TiMoO4F2 (space group P21/m) (gap: HSE06, wavelength: 589, thickness: 500) was studied in r²SCAN+rVV10, where its calculated Kane energy EP of the lowest direct interband transition equals 0.75 eV. Within r2SCAN, magnesium fluorosilicate (space group R-3) (gap: HSE06, wavelength: 157, thickness: 500) is found to have a calculated Kane energy EP of the lowest direct interband transition of 0.00 eV.